r2SCAN+rVV10 run on hydroxylated rutile SnO2(110) with 4.7 terminal OH and 4.7 μ-OH per nm², reaction O-H* + InEt3 → O-InEt2* + C2H6 (first ligand exchange), 1.29 nm² simulation cell (remark: not checked against measurements; other bonds change too; sensitive to the slab's thickness) finished: binding energy before reaction (negative if bound) = -0.99 eV, energy of reaction between isolated reactants and isolated products = -2.22 eV, E_rxn with the gaseous product still adsorbed, relative to the separated reactants = -2.50 eV, ΔE_des of the gaseous product = 0.28 eV
optB88-vdW//rev-vdW-DF2 run on decomposition of surface-bound Al(CH3O)Cl2 to surface-bound AlCl2 and CH3O on aluminum-terminated Al3Ta(110) (remark: the same calculation in rev-vdW-DF2 missed its lab check) finished: activation energy from the adsorbed reactant = 0.95 eV, transition-state energy referenced to the vapor-phase reactant = -1.90 eV
rev-vdW-DF2 run on CH3I on Co/Si-terminated CoSi(100) (remark: this method missed its lab check on binding energies) finished: ΔG of adsorption at 200 °C and a pressure of 10 Pa, harmonic adsorbate model = 0.10 eV, ΔG of adsorption at 300 °C and a pressure of 10 Pa, harmonic adsorbate model = 0.33 eV, ΔG of adsorption at 400 °C and a pressure of 10 Pa, harmonic adsorbate model = 0.55 eV
HSE06 on r2SCAN+rVV10 geometries run on 3-layer stack of BN in Ab Bc Ca stacking, stacking notation starts at the bottom, capitals mark anions (remark: not checked against measurements) finished: fraction of the CBM state localized on layer 2 from the bottom = 44 %, fraction of the CBM state localized on layer 3 from the bottom = 40 %
r2SCAN run on amorphous indium zinc oxide with an atomic In:Zn ratio of 1:1, In atom (bonded to 5 O; 2.83 Å from the defect) at an O vacancy (charge 0; the missing O was bonded to 3 In and 1 Zn; nearest metals In at 2.0 Å, In at 2.4 Å, Zn at 2.6 Å, In at 2.8 Å and Zn at 3.4 Å) (remark: such values missed their lab check, which had only other elements; a learned potential made the glass; the sign means little, as η is near 1) finished: indium-115 quadrupolar coupling C_Q = 346 MHz, quadrupolar asymmetry parameter ηQ = 1
PBEsol run on AuAl (space group P21/m), interstitial Au, cell with β = 92° (remark: the same calculation in r2SCAN missed its lab check on diffusion in compounds) finished: Ea for diffusion across (001) (formation + migration), stoichiometric crystal at 300 °C = 2.68 eV
HSE06//r2SCAN+rVV10 run on initially bare Si(100), with buckled dimers (p(2×2)), after adsorbing 3.4 HBr per nm², removal of one surface atom as SiBr2(g), 1.18 nm² cell (remark: not checked against measurements; an upper bound) finished: lowest removal energy found among the sites, with any ligands supplied by the surface = 5.70 eV
LAK on r2SCAN geometries run on a-Ga2O3, O atom (neighbours Ga at 1.90 Å (which has 4 O), Ga at 1.91 Å (5 O), Ga at 1.95 Å (4 O); 2.4 Å from the defect) at interstitial H (charge 0; as H on metal; nearest metals Ga at 1.8 Å, Ga at 1.9 Å, Ga at 2.4 Å, Ga at 2.9 Å and Ga at 3.0 Å) (remark: a learned potential made the glass; the structure isn't a minimum in HSE06; this form is never the stable one in HSE06) finished: ¹⁷O isotropic hyperfine coupling constant = -59.3 MHz, smallest-magnitude ¹⁷O A-tensor principal component = -47.4 MHz, principal ¹⁷O hyperfine coupling constant of intermediate magnitude = -47.7 MHz, ¹⁷O hyperfine principal value (largest in magnitude) = -82.8 MHz
HSE06 + Boltzmann transport with a constant mean free path run on L12 Pt3Ga (space group Pm-3m, No. 221), crystal structure from r2SCAN (remark: the same calculation in r2SCAN missed its lab check; the lattice has imaginary phonons at 295 K in one or more functionals) finished: apparent carrier density 1/(e·abs(⟨RH⟩)) at 295 K = 3.10 ×10²² cm⁻³, Hall-effect mobility at 295 K per nm of carrier mean free path = 1.75 cm² V⁻¹ s⁻¹
HSE06 ΔSCF on r2SCAN+rVV10 geometries run on OH-terminated m-ZrO2(-111) (4.5 bridging OH nm⁻²), O atom (bonded to C, and to Zr of the surface; accepting an H bond from O) of intact adsorbed hexafluoroacetylacetone (enol), surface coverage 0.75 nm⁻² (remark: not checked against measurements; at best metastable, as a reacted form is lower; a bond of the surface opens) finished: core-level O 1s binding-energy shift (relative to O bonded to C in gaseous Hhfac) = -2.65 eV
rev-vdW-DF2//r2SCAN+rVV10 run on rearranged OH-bearing amorphous Al2O3 surface at an adsorbed HCl coverage of 7.2 nm⁻², reaction HCl(g) → HCl(surface, split or whole), in-plane supercell area: 1.11 nm2 (remark: not checked against measurements; a rebuilt layer, which a real surface needn't reach; one patch of a glass that a learned potential made) finished: integral reaction energy at this coverage, averaged from zero coverage = -0.78 eV, ΔEr averaged over the coverage interval starting at 5.4 nm⁻² and ending at this coverage = -0.33 eV
r2SCAN run on the Lu adatom on Lu/Si-terminated CrB-type LuSi(001), ideal cut (remark: not checked against measurements; uses lower magnetic states in which it wasn't relaxed; this ideal face wouldn't be stable in equilibrium) finished: harmonic TST attempt frequency for the hop across [100] = 8.6 THz, size of the imaginary frequency along the reaction coordinate at the transition state, jump across [100] = 0.6 THz
r2SCAN run on hexagonal TaSi2 (space group P6222, No. 180), free-standing (0001) nanofilm (thickness 0.44 nm), 2-layer slab (remark: this method missed its lab check on elements' work functions) finished: work function Φ = 4.41 eV
HSE06 on r2SCAN+rVV10 geometries run on a free-standing (100) film of 5 cation layers cut from rock salt (Fm-3m) MgO, bare (remark: this method missed its lab check; the k-mesh can miss a band edge) finished: ionization energy from the bulk VBM averaged over both surfaces = 6.07 eV
PBE0-D3(BJ)//ωB97X-D3(BJ) run on dissociative electron ionisation of isolated MgI(NH2) (products: MgI, NH2⁺, 2 e⁻) (remark: not checked against measurements) finished: thermodynamic energy threshold E_thr at 0 K = 14.40 eV
r2SCAN + Landauer transport run on interstitial B at the Σ11 (113)[1-10] symmetric tilt grain boundary in fluorite CoSi2, solute coverage 2.13 atoms/nm² (remark: this method missed its lab check on pure metals' clean boundaries; may not be converged) finished: added area-specific resistance vs. the undoped boundary = 0.94 fΩ m², specific resistance = 2.93 fΩ m², 1 − T̄ (T̄ = mean electron transmission probability) = 70.1 %, Landauer–Büttiker conductance per unit area = 0.2397 ×10¹⁵ S/m²